DFT results

CaTiPt2 in P4/mmm, No. 123 by DFT-r2SCAN → density of states at the Fermi level with spin-orbit coupling 0.71 per eV per atom, SOC-corrected cohesive energy 5.19 eV atom⁻¹
Sr2Ag3AlSn4 in P-4m2 by DFT-r2SCAN → density of states at the Fermi level with spin-orbit coupling 0.28 per eV per atom